compound	case	method	remark	(+1/-1) charge transition level above the VBM of In₀.₅Ga₀.₅As [eV]	(0/-1) charge transition level above the VBM of In₀.₅Ga₀.₅As [eV]	(-1/-2) charge transition level above the VBM of In₀.₅Ga₀.₅As [eV]
near-interface As vacancy at Al₂O₃ on cation-terminated In₀.₅Ga₀.₅As(001)	distance into In₀.₅Ga₀.₅As from interface 1 of 7.9 Å, interface 1 being the upper (001) face of In₀.₅Ga₀.₅As with cation termination, against Al₂O₃, neighbours 2 Ga + 2 In	r²SCAN	one site in one model; one charge is only metastable; not converged with the cell's size; the same calculation in HSE06 missed its lab check	0.47	0.45	0.86